Calculated properties

With r2SCAN meta-GGA, we obtain for cleavage fracture on a (100) plane decorated with Mg_Mo substitutional defects in molybdenum in Im-3m, No. 229 (Γ_Mg = 2.52 nm⁻² (1 per 4 primitive 2D cells), cell charge q = 0, cleaved between atomic planes spaced by 1.58 Å) (remark: r2SCAN probably overstates the clean faces' magnetism) a cohesive stress at a rigid separation of 2.2 Å of 10.9 GPa.
Calculations on a C atom (bonded to H and 2 C, and to 3 W of the surface) of intact adsorbed Pt(MeCp)Me3 on bare W(110) (coverage 0.88 per nm²) with RPBE ΔSCF on r²SCAN+rVV10 geometries (remark: not checked against measurements; partly dissociated, with a bond stretched by over 18%; at best metastable, as a reacted form is lower) yield a core-level C 1s binding-energy shift (relative to C bonded to H, 2 C and Pt in gaseous Pt(MeCp)Me3, 1.41, 1.43 and 2.33 Å from its heavy neighbours, after adding the adsorbate-free surface's work function) of -0.93 eV.
With ωB97M-V//ωB97X-D3(BJ), we obtain for RuOF4 + AlI3 → RuOF3I + AlFI2 (gas-phase ligand exchange) (remark: not checked against measurements) a ΔH_rxn at 298 K of -108.8 kJ/mol, a ΔG_rxn (100 °C, 1 bar) of -118.1 kJ/mol, a ΔG_rxn (200 °C, 1 bar) of -121.0 kJ/mol, a ΔG_rxn (300 °C, 1 bar) of -123.9 kJ/mol and a ΔG_rxn (400 °C, 1 bar) of -126.9 kJ/mol.
Calculations on the (V_O + Si_Zr) complex in monoclinic zirconium oxide (charge +1, spin 1/2, on the O site with 3 Zr at a mean 2.09 Å, about C1 symmetry, nucleus: Zr with 6 O at 2.03 to 2.29 Å, with the most spin) with PBEsol on HSE06 geometries (remark: not checked against measurements; this charge is never the stable one) yield a CQ(⁹¹Zr) of -47.9 MHz.
With ωB97M-V/C-PCM//B3LYP-D4, we obtain for the aqueous cleavage of the Si-Si bond of SiH-Si at a corner of a ten-atom cage cut from silicon and capped with H, as on a (111) face (a cluster model of silicon) by water (helped by H3PO4) (3 additional explicit H₂O, etchant at 1 mol L⁻¹, associative reaction path) (remark: this method missed its lab check; in ωB97M-V/SMD it lies below a neighboring minimum, so is no barrier from that side) a ΔG_TS2 (Si-Si breaking, T = 25 °C, relative to the free reactants) of 150.1 kJ/mol and a ΔG(separated reactants → TS3) at 25 °C with 2 H transfers in TS3 of 141.3 kJ/mol.
With DFT-LDA, we obtain for wurtzite ZnO:Zr with 2.08% cation-site substitution and 2.08% of cation sites vacant for charge compensation (fully relaxed, single Zn46ZrO48 SQS) (remark: not checked against measurements) a cell length a of 3.207 Å and a c lattice parameter of 5.094 Å.
With HSE06 hybrid DFT, we obtain for the (Zn_Ga + Be_Ga) complex in hexagonal gallium(III) nitride (total magnetic moment 1 μB for q = +1 and 0 μB for q = 0) (remark: one charge is never the lowest (negative U); such values missed their lab check) an effective phonon energy ħΩ in charge state +1, along the +1/0 configuration coordinate of 50 meV, an energy released on relaxing charge state 0 from the equilibrium geometry of charge state +1 to its own of 1.11 eV, a Huang–Rhys factor in charge state 0, starting from the geometry of charge state +1 of 24, an effective phonon energy ħΩ in charge state 0, along the +1/0 configuration coordinate of 44 meV and a free-to-bound emission linewidth at 0 K (electron capture in charge state +1) of 0.56 eV.
With r²SCAN+rVV10, we obtain for the reaction Sn(NMe2)4 → Sn(NMe2)3* + NMe2* (dissociative adsorption) on bare wurtzite ZnO(10-10) (1.34 nm² cell) a zero-point energy correction to the adsorption energy before reaction of 0.04 eV.
With rev-vdW-DF2, we obtain for a bilayer of GaSe-type Ga2SSe (S-Ga-Ga-Se from the bottom) on ZrS2 in AbC CbbC stacking (stacking listed bottom to top, anions in uppercase, layers strained to a common in-plane lattice constant) (remark: not checked against measurements) a ΔV (top vacuum − bottom vacuum) of 423.3 mV.
With rev-vdW-DF2, we obtain for Ni atom adsorbed on the surface of a freestanding 1T-SnSe2 monolayer (remark: the adatom has sunk in, nearly as a split interstitial; such values missed their lab check) a transition level ε(+1/0) measured from the VBM of 0.11 eV, a transition level ε(+1/0) measured down from the CBM of 0.61 eV and an ε(+1/0) vs. vacuum of -6.07 eV.
Calculations on the (V_As + Se_As) complex in cubic gallium(III) arsenide (M_tot = 1 μ_B at q = -1, M_tot = 0 μ_B at q = -2, metastable state at q = -1) with HSE06 + one-dimensional multiphonon theory (remark: one charge is never the lowest (negative U); the same atoms are lower as another defect; it has rearranged away from the named sites; from an extrapolated curve; other routes probably dominate; such values missed their lab check badly, and real capture can be far faster) yield a σp (direct multiphonon, 300 K, q = -2) of 3.6e-20 cm², a σp (direct multiphonon, 150 K, q = -2) of 1.7e-22 cm², a σp (direct multiphonon, 450 K, q = -2) of 1.6e-18 cm², a direct multiphonon rate coefficient for hole capture at T = 300 K into the defect with initial charge q = -2 of 5.6e-13 cm³/s and an Ea of the hole-capture cross-section σp(T) around 300 K (initial charge state q = -2) of 0.24 eV.
With HSE06 hybrid DFT, we obtain for a Fe_C center in cubic diamond (carbon) (charge +1, spin 1/2, about D2d symmetry, nucleus: C with 4 C at 1.54 Å, 3.56 Å from the atom with the most spin, mean of 2 alike) a smallest-magnitude principal value of the ¹³C hyperfine tensor of -0.10 MHz, a principal ¹³C hyperfine coupling constant of intermediate magnitude of -0.18 MHz, a ¹³C hyperfine principal value Azz (largest in magnitude) of 1.51 MHz and a core contribution to A_iso(¹³C) of -0.03 MHz.
Calculations on the band of the bend of CH bonded to two C and Ru (mixed with the C-C stretch of CH bonded to two C and Ru; the 3rd highest in wavenumber of 5 such; 6 modes per cell) at the reacting site after the step RuCp2 → C10H9Ru* + H* (RuCp2 dissociates at a C-H bond of a ring) on Ru(0001) + 1/4 ML O (hcp hollows, 2×2) (cell area 1.0 nm²) with r²SCAN+rVV10 (remark: not checked against measurements; the product may have lower forms) yield an IR intensity per cell from the dynamic dipole normal to the surface of 3.0 km/mol.
With PBEsol ΔSCF on r²SCAN geometries, we obtain for the (B_Si + B_C) complex in 4H-silicon carbide (4H polytype, charge 0, on the C site with 4 Si at 1.89 Å and the Si site with 4 C at 1.89 to 1.90 Å, atom: C with 1 B at 1.64 Å and 3 Si at 1.92 to 1.93 Å, 1.6 Å from the defect) (remark: such values missed their lab check) a C 1s core-level shift relative to the same site in the perfect crystal of 0.25 eV and a C 1s core-level binding energy shift relative to the average over C sites in the perfect crystal of 0.28 eV.
Calculations on the reaction Al(CH3)2Cl* → Al(CH3)2* + Cl* on Al-terminated θ-CuAl2(001) precovered with 2.2 hfac per nm² (1.83 nm² cell, hfac: hexafluoroacetylacetonate) with harmonic transition-state theory on rev-vdW-DF2 (remark: this method missed its lab check on clean surfaces' barriers; the layer rearranges into a lower form than its reference; the layer has a lower arrangement that the search missed; the surface itself rearranges; counts from the reactant's rearranged layer; the top may be too high, as its layer is in a higher form than the reactant's; the search may have missed a lower arrangement of the layer; may be too fast, as any rise to the separated fragments isn't counted) yield a base-10 logarithm of the forward reaction rate constant in s⁻¹ at 200 °C of 7.2, a base-10 logarithm of the forward reaction rate constant in s⁻¹ at 300 °C of 8.2 and a base-10 logarithm of the forward reaction rate constant in s⁻¹ at 400 °C of 8.9.
Calculations on substitutional gallium (Ga_Hf) near the interface in an amorphous HfO2-on-InGa3Zn2O8 stack, both layers amorphous (0.8 Å from interface 2 in a-HfO2, coordinated by 6 O) with HSE06 hybrid DFT (remark: one site in one model; involves a charge at which the stack's own anions bond to each other; this method missed its lab check; includes rebonding) yield a 1D configuration coordinate offset ΔQ, charge states +1/-1 of 12.0 amu^½ Å.
Calculations on an Y_Si center in zincblende Si0.5Ge0.5 (an ordered alloy, charge 0, spin 1/2, about Cs symmetry, nucleus: Si with 4 Ge at 2.39 to 2.42 Å and 1 Y at 3.33 Å, 2.39 Å from the atom with the most spin) with PBEsol on HSE06 geometries (remark: sensitive to the k-mesh) yield a Voronoi atomic spin population ρ of 0.015 electrons.
With HSE06 ΔSCF on r²SCAN+rVV10 geometries, we obtain for a Si atom (in C3H9Si; bonded to 3 C, and to O of the surface) of reacted SiMe3(NMe2) (split into C3H9Si (on O) and C3H9N (with CH3 from the slab, with no bond to the surface)) on α-cristobalite SiO2(101) with 4.9 OCH3 per nm² (coverage 0.61 per nm²) (remark: not checked against measurements; other products may be lower) a Si 2p3/2 core-electron binding energy shift (ΔCEBE) from Si attached to N and 3 C in an isolated Me3SiNMe2 molecule of -0.32 eV.
With HSE06 hybrid DFT, we obtain for a Zn atom (bonded to 4 O at 1.93 to 2.03 Å; 2.7 Å from the defect's centre; 0.3 Å into the amorphous HfO2 from the interface) at an O vacancy (charge +2; 2.0 Å into the amorphous InGaZn4O7 from the interface) in a stack of all-amorphous HfO2-on-InGaZn4O7 stack (remark: one small model of the interface; includes a wider rearrangement of the stack; atoms move off their sites) a ground-state intrinsic atomic orbital charge q_IAO of Zn of 1.51 e.
Calculations on SiH3SiH2 on C6H6-precovered (1.8 nm⁻²) Si-terminated tetragonal MoSi2(112) (surface cell area 1.65 nm²) with optB88-vdW//rev-vdW-DF2 (remark: the same calculation in rev-vdW-DF2 missed its lab check on clean surfaces) yield a ΔE_form (ref. SiH4(g) and H2(g)) of -0.83 eV.
With r²SCAN ΔSCF, we obtain for Al on Y's site next to a vacancy of O in cubic Y2O3 in Ia-3 (charge +2, on the Y site with 6 O at 2.25 to 2.33 Å, atom: O with 1 Al at 1.85 Å and 3 Y at 2.30 to 2.62 Å, 1.9 Å from the defect) (remark: such values missed their lab check) an O 1s core-level shift (CLS) referenced to the ideal bulk crystal of 1.13 eV, an initial-state component of the oxygen 1s XPS chemical shift, referenced to the defect-free host of 1.06 eV and a final-state relaxation contribution to the O 1s BE shift from the perfect-lattice value of 0.07 eV.
With HSE06 on r²SCAN+rVV10 geometries, we obtain for Hf0.75Zr0.25O2:Ge (Pca2₁, Ge on 6.25% of cation sites) (zero stress, single Hf23Zr7Ge2O64 SQS, homogeneous polarization switching via Pbcm, O ions crossing the cation planes) a calculated energy band gap (at the transition state) of 5.27 eV.
Calculations on an O atom (bonded to 1 H at 0.97 Å and 2 In at 2.09 to 2.17 Å; bonded to the added H; 0.9 Å into the amorphous InGaZnO4 from the interface) at a Ga vacancy with added 3 H (charge 0; 3.0 Å into the amorphous InGaZnO4 from the interface) in a stack of all-amorphous SiO2-on-InGaZnO4 stack with r²SCAN ΔSCF on HSE06 geometries (remark: atoms' shifts narrowly missed their lab check; one small model of the interface; includes a wider rearrangement of the stack; an unsure alignment; atoms move off their sites) yield an O 1s core-level shift (CLS) referenced to the same atom in the defect-free cell of 1.37 eV.
With r²SCAN-D4//ωB97X-D3(BJ), we obtain for the gas-phase dissociation AsMe2(OSiMe3) → AsMe(OSiMe3) + CH3 (remark: not checked against measurements) a BDE(0 K) of 2.49 eV.